First-principles data

## MnPdCa (No. 74)
DFT-PBEsol results
remark: not the ground state
calculated density: 6.038 g/cm^3
nearest-neighbor distance averaged over all atoms: 2.813 Å
lattice parameter a: 5.313 Å
b lattice parameter: 5.614 Å
lattice parameter c: 7.428 Å
avg. NN distance at the Mn site (6 neighbors): 2.672 Å

## NiZrSi (No. 62)
DFT-PBEsol results
E_form: -0.98 eV per atom

## Ba2CdPBi (No. 36)
SCAN+rVV10 results
E_onset (α = 10 μm⁻¹): 1.711 eV
reflectance at 589 nm: 41.21 %
real refractive index (589 nm): 4.217
k (589 nm): 1.214
real refractive index (193 nm): 1.205
k (193 nm): 1.728

## CuCo3 (No. 59)
DFT (LDA) results
net magnetization: 1.20 μB per atom

## MnBaAs2 (No. 139), under 1.5 GPa pressure
hybrid DFT (HSE06) results
computed band gap: 0.00 eV

## Hg2Be3S4Se (I-4m2)
DFT (r2SCAN) results
lowest q = 0 optical phonon frequency ν_opt (minus sign if imaginary): 22.49 1/cm

## SrHOCl (No. 186), +1.5% isotropic strain within the (11-20) plane
DFT-PBEsol results
average electron effective mass: 0.40 m₀

## BiSnTe3 (No. 11)
optB88-vdW results
mean atomic volume: 36.5 Å3/atom